At the HSE06 ΔSCF on r²SCAN+rVV10 geometries level, a Hf atom (bonded to 4 Br, and to O of the surface) of intact adsorbed HfBr4 on low-cristobalite SiO2 (101) facet carrying trimethylsilyloxy groups at 2.4/nm² and OH at 2.4/nm² (0.61 nm⁻² coverage) (remark: its lab check passed, but had no case like this; one of several forms of this termination; its calibration, in a metal, may not carry over; less sure for a transition metal in a compound) shows a Hf 4f7/2 core-level binding energy (CLBE, from the surface's pre-adsorption vacuum level, aligned to one measured peak) of 22.48 eV.

At the r2SCAN meta-GGA level, an O atom (bonded to 1 In and 2 Ga; 3.95 Å from the defect) at interstitial H (charge +1; as a hydroxyl; nearest metals Ga at 2.5 Å, In at 2.6 Å, In at 2.7 Å, In at 2.9 Å and Ga at 2.9 Å) in amorphous InGaZnO4 (remark: not checked against measurements; a learned potential made the glass; includes a lasting rearrangement of the glass; without the cell's charged background, about 0.2 eV higher per unit of positive charge; with the core hole its sign may differ) shows an initial-state chemical shift of the O 1s binding energy from its mean in the defect-free film of 0.00 eV and an O 1s binding energy shift without final-state effects, relative to the same atom in the absence of the defect of -0.22 eV.

At the RPBE ΔSCF on r²SCAN+rVV10 geometries level, an I atom (bonded to 3 Ru of the surface) of reacted HI (split into I (on Ru) and H (on Ru)) on pristine Ru(0001) (0.99 nm⁻² coverage) (remark: not checked against measurements; other products may be lower) shows a chemical shift of the iodine 3d5/2 binding energy relative to iodine bonded to hydrogen in HI vapour, corrected by adding the work function of the adsorbate-free surface of -2.70 eV.

At the transition-state theory on HSE06-D3(BJ)//r²SCAN+rVV10 level, dichlorobis(cyclopentadienyl)hafnium adsorbed on a full inhibitor layer of bis(dimethylamino)dimethylsilane (bound by SiMe2(NMe2)2 + H* → SiC4H12N* + C2H7N; 1.7 per nm²) on amorphous HfO2 with 6.7 OH/nm² (1.19 nm² supercell) (remark: not checked against measurements; one patch of a glass that a learned potential made; with estimated vibrations) shows an activation energy for molecular desorption from the Arrhenius equation at 250 °C of 0.73 eV, a common logarithm of k_des in s⁻¹ for the molecularly adsorbed species leaving intact at 150 °C of 8.9, a common logarithm of k_des in s⁻¹ for the molecularly adsorbed species leaving intact at 250 °C of 10.6 and a common logarithm of k_des in s⁻¹ for the molecularly adsorbed species leaving intact at 350 °C of 11.7.

According to rev-vdW-DF2, SiH2OCH(CH3)2 on the Si/Ti-terminated C54 TiSi2(131) surface (a < b < c setting) has a q_ads (Bader) of -0.38 e, a work function shift on adsorption at 1 adsorbate per 1.11 nm² of -0.44 eV and a highest unscaled harmonic adsorbate frequency ω_max of 3018 1/cm.

According to LDA on r²SCAN+rVV10 geometries, the 6-cation-layer free-standing (10-10) slab of hexagonal wurtzite ZnO (P63mc) (εxx = εyy = +2%, clean slab) (remark: not checked against measurements) has a specific surface energy (mean of both faces, relative to the equally strained crystal) of 1.0 J/m2, an energy relative to the bulk wurtzite (P63mc) phase without strain of 210.7 meV per cation, an energy of the equally strained crystal that it was cut from relative to the bulk wurtzite (P63mc) phase without strain of 22.3 meV per cation and an absolute vacuum-level difference between the two surfaces of 0.01 eV.

According to scalar-relativistic Hartree-Fock, the isolated neutral Co–Ru diatomic system (collision: head-on, energy: CM frame, electronic state: lowest found) (remark: not checked against measurements) has a closest-approach distance at 3000 eV of 0.4255 Å.

According to LAK ΔSCF on r²SCAN geometries, a Zn atom (with a share of the trapped electrons; neighbours O at 1.90, 2.03 and 2.14 Å; nearest metal In at 2.45 Å; 2.64 Å from the defect) at interstitial H (charge -1; as a hydroxyl; nearest metals Ga at 2.5 Å, Zn at 2.6 Å, Zn at 2.6 Å, In at 2.6 Å and Zn at 2.7 Å) in amorphous 1:1:4 indium-gallium-zinc oxide (remark: not checked against measurements; a learned potential made the glass; it may ionize in a larger cell; metals trap two of the electrons, and in HSE06 such forms are almost never as stable as charge +1; without the cell's charged background, about 0.2 eV higher per unit of positive charge) has a Zn 2p core-level binding energy shift relative to the Zn average in the defect-free film of -0.06 eV.

At the harmonic transition-state theory on r²SCAN+rVV10//rev-vdW-DF2 level, the surface step Al(CH3)2* + TiCl4* → Al(CH3)2Cl* + TiCl3* on the aluminum-terminated (110) face of Al3Ti (remark: the same calculation in rev-vdW-DF2 missed its lab check on barriers; an adsorbate has partly split; may include the slab's own magnetism; further bonds break past the saddle) shows a log10 of the reverse rate constant in s⁻¹ at 300 °C, per site at unit coverages of 11.0.

According to HSE06 hybrid DFT, tellurium on a lattice site (Te_Si) in diamond cubic Si (charge +1, spin 1/2, about Td symmetry, nucleus: Te with 4 Si at 2.64 to 2.65 Å, part of the defect, 2.64 Å from the atom with the most spin) (remark: probably depends on the cell's size; sensitive to the k-mesh) has an atomic spin population (Voronoi partitioning) of 0.015 electrons, a s-orbital spin population in the atom's PAW sphere of 0.046 electrons, a l = 1 component of the spin population in the atom's PAW sphere of -0.025 electrons and a Nd↑ − Nd↓ in the atom's PAW sphere of 0.001 electrons.

According to ωB97M(2)//PBE0-D3(BJ), the gas-phase reaction HfBr(OMe)3 → HfBr(OMe)2 + OMe (remark: not checked against measurements) has a bond strength as the dissociation enthalpy at T = 298 K of 496.2 kJ/mol.

According to B2GP-PLYP-D3(BJ)//ωB97X-D3(BJ), gaseous Ni(CO)4 (name: tetracarbonylnickel) (remark: not checked against measurements; the double hybrid and the other functionals disagree) has a VIE of 10.58 eV.